compound; case; theory; remark; E_removal (easiest site found, any ligands from the surface) [eV]
Si(111), with one Cl on each top Si atom, after adsorbing 3.5 Cl per nm²; removal of one surface atom as SiCl3(g), 1.15 nm² cell; rev-vdW-DF2//r²SCAN+rVV10; "not checked against measurements; a rebuilt layer, which a real surface needn't reach; an upper bound"; 2.22